According to r²SCAN, an O atom (neighbours In at 2.08 Å (which has 5 O), In at 2.18 Å (5 O), In at 2.19 Å (5 O), In at 2.27 Å (5 O); 2.58 Å from the defect) at an O vacancy holding one H (charge +1; as H on metal; the missing O was bonded to 4 In; nearest metals In at 1.9 Å, In at 2.2 Å, In at 2.2 Å, In at 2.7 Å and In at 3.4 Å) in amorphous form of In2O3 (remark: not checked against measurements; a learned potential made the glass; without the cell's charged background, about 0.2 eV higher per unit of positive charge; with the core hole its sign may differ) has an O 1s binding energy shift in the initial-state approximation, relative to the O mean in the pristine film of 0.82 eV and an initial-state ΔBE(O 1s) vs. the same atom without the defect of 0.34 eV.
According to r²SCAN, an O atom (bonded to 1 Ga and 2 Zn; to 1 Ga and 3 Zn without the defect; 3.22 Å from the defect) at an O vacancy holding two H (charge +2; as one H on metal and a hydroxyl; the missing O was bonded to 4 Zn; nearest metals Zn at 1.8 Å, Zn at 1.9 Å, Zn at 2.1 Å, Zn at 2.4 Å and Zn at 3.4 Å) in amorphous Ga-Zn oxide (Ga:Zn = 1:2) (remark: not checked against measurements; a learned potential made the glass; without the cell's charged background, about 0.2 eV higher per unit of positive charge; with the core hole its sign may differ) has an O 1s binding energy shift in the initial-state approximation, relative to the O mean in the pristine film of -0.09 eV and an initial-state ΔBE(O 1s) vs. the same atom without the defect of -0.20 eV.